Simulation summary

| crystal | case | functional | remark | log10(r_net / s⁻¹) per site at 150 °C, competing reactions neglected | log10(r_net / s⁻¹) per site at 250 °C, competing reactions neglected | log10(r_net / s⁻¹) per site at 350 °C, competing reactions neglected | log10(r_net / s⁻¹) per site at 450 °C, competing reactions neglected |
|---|---|---|---|---|---|---|---|
| OH-terminated amorphous SiO2 (4.1 OH nm⁻²) | reaction C4H12NSi* + H2 → C4H13NSi + H* at a full inhibitor layer of bis(dimethylamino)dimethylsilane (bound by SiMe2(NMe2)2 + H* → SiC4H12N* + C2H7N; 2.1 per nm²), 1.45 nm² cell, gas at 10 Pa | transition-state theory on HSE06-D3(BJ)//r2SCAN+rVV10 | r2SCAN+rVV10 missed its lab check on layers' densities and losses; one patch of a glass that a learned potential made; the loss may only thin the layer; the slab has a lower form | -27.7 | -21.9 | -17.9 | -15.0 |